Computed values

r2SCAN gives interstitial O near the interface of SiO2 on 4H-SiC(11-20) (3.5 Å into the amorphous SiO2 from interface 1, bonded to 1 O + 1 Si at charge +1, bonded to 2 Si at charge -2) (remark: one site in one model; shallow levels aren't counted; its depth differs with its charge) a lowest-formation-energy charge state with the Fermi level at the valence band edge of 4H-SiC of 0.00 e and a stable charge q for a Fermi energy at the 4H-SiC conduction-band edge of -2 e.